At the HSE06 level, Au₅Zn₂Ga₂ (C2/m) shows a density of states within about 0.2 eV of the Fermi energy of 0.232 states/eV per atom.
According to HSE06, Fe₈Al₂Si (001) (C2/m) (film thickness 5.3 Å) (remark: doubtful: it includes the strain energy of another functional's geometry) has a surface formation energy of 1.74 J m⁻².
According to r2SCAN, Cu2CdSiSe3Te (Cm) has an average electron effective mass of 0.10 mₑ.
According to LDA, WPd₂ (100) (Immm) (film thickness 6.9 Å) (remark: doubtful: it includes the strain energy of another functional's geometry) has a surface formation energy of 3.12 J m⁻².